Formula  Case  Method  Remark  Result
HI* dissociation into H* and I* on CH2CHCH2-covered Ir(111) (CH2CHCH2 coverage 2.9 nm⁻²)  1.03 nm² cell  harmonic transition-state theory on optB88-vdW//rev-vdW-DF2  the same calculation in rev-vdW-DF2 missed its lab check on clean surfaces' barriers; no saddle, as the path falls straight to the products  log10 of the backward rate constant in s⁻¹ (300 °C, per site at unit coverages) 0.5
exchange reaction WH3F3(g) + SiH4(g) → WH4F2(g) + SiH3F(g)  -  transition-state theory with Eckart tunneling on ωB97M-V//ωB97X-D3(BJ)  not checked against measurements  log10 of the rate constant in cm³ molecule⁻¹ s⁻¹ (100 °C, high-pressure limit) -18.8; log10 of the rate constant in cm³ molecule⁻¹ s⁻¹ (200 °C, high-pressure limit) -17.7; log10 of the rate constant in cm³ molecule⁻¹ s⁻¹ (300 °C, high-pressure limit) -17.0; log10 of the rate constant in cm³ molecule⁻¹ s⁻¹ (400 °C, high-pressure limit) -16.4
regular Ge-Ge bond with an added O atom near the GeO2/Ge(001) interface  1.1 Å into the Ge from interface 1  HSE06 hybrid DFT  one site in one model; one charge is only metastable; this method missed its lab check  transition level above valence band of Ge (0/-2) 1.28 eV
a-In–Ga–Zn–O with cation ratio In:Ga:Zn = 2:3:1  O atom (bonded to 2 Ga and 1 Zn; 3.90 Å from the defect) at an O vacancy with one H 2.0 Å away (charge -1; as H on metal; the missing O was bonded to 1 In and 2 Ga; the metals nearest to the vacant site are In at 1.5 Å, Ga at 2.0 Å, Ga at 2.6 Å, Zn at 3.3 Å and Ga at 3.4 Å)  HSE06 on r2SCAN geometries  such values missed their lab check; a learned potential made the glass; it may ionize in a larger cell; metals trap two of the electrons, and in HSE06 such forms are almost never as stable as charge +1  quadrupole coupling C_Q of ¹⁷O 5.42 MHz